Simulation summary

Task: estimate the DFT (PBEsol) result for FeIr3 (Pm-3m) (remark: not the ground state).
Answer: net magnetic moment 0.77 μB per atom

Task: estimate the DFT (PBEsol) result for the Pt-Ni compound PtNi₂ (Immm).
Answer: net magnetic moment 0.58 μB per atom

Q: What does PBE+U give for sodium titanium manganese oxide (Na₄Ti₃Mn₂O₁₂) (P3̄)?
A: The net magnetic moment is 0.00 μB per atom.

Q: What does DFT (LDA) give for the Mn-Fe compound MnFe (Pm3̄m) (uniaxial strain ∥ [111]: +3%)?
A: The net magnetic moment is 1.49 μB per atom.

Q: What does DFT (PBE) give for the Mn-Fe-Au compound MnFeAu₂ (Pmmm)?
A: The net magnetic moment is 0.00 μB per atom.

Q: What does rev-vdW-DF2 give for titanium rhenium telluride (TiReTe₄) (P6̄m2) (under 2 GPa)?
A: The net magnetic moment is 0.02 μB per atom.

Q: What does DFT (PBEsol) give for the Fe-Co compound FeCo₄ (I4/mmm) (uniaxial strain ∥ [100]: +1%)?
A: The net magnetic moment is 1.77 μB per atom.
In experiments on unstrained Fe0.2Co0.8 (alloy), the saturation moment per atom is 1.95 μB.

Task: estimate the PBE+D3(BJ) result for titanium rhenium selenide (TiReSe₄) (P6̄m2).
Answer: net magnetic moment 0.09 μB per atom